At the DFT-r2SCAN level, the H_i–Nb_Hf complex in monoclinic HfO2 [P2_1/c, No. 14] (charge state 0) (remark: such values missed their lab check, which had only other elements; the frozen core may make Hf's shifts 10 to 20% too large) shows an initial-state Hf 4f core-level binding energy shift relative to the pristine crystal for an atom 3.8 Å from the defect center of -0.08 eV.